Calculated properties

- HfO2(-111) (monoclinic, hydroxylated, 2.3 terminal OH nm⁻² + 2.3 bridging OH nm⁻²), Cl atom (bonded to In) of intact adsorbed InCl3, adsorbate coverage of 0.76 per nm²: r2SCAN ΔSCF on r2SCAN+rVV10 geometries (remark: not checked against measurements) core-level Cl 2p3/2 binding-energy shift (relative to Cl bonded to In in gaseous InCl3) -2.51 eV, initial-state part of the Cl 2p3/2 shift (relative to Cl bonded to In in gaseous InCl3) -1.52 eV, final-state (screening) part of the Cl 2p3/2 shift (relative to Cl bonded to In in gaseous InCl3) -0.99 eV
- F-terminated amorphous Al2O3 (7.2 F nm⁻²), Cl atom (bonded to Ta; Cl-Ta 2.33 Å) of intact adsorbed TaCl5, adsorbate coverage of 0.90 per nm²: PBEsol ΔSCF on r2SCAN+rVV10 geometries (remark: not checked against measurements; one small patch, and a learned potential made the glass; the surface is metastable, as it has a lower form; a bond of the surface opens) core-level Cl 2p3/2 binding-energy shift (relative to Cl bonded to Ta in gaseous TaCl5, a mean over 5 such atoms) -1.22 eV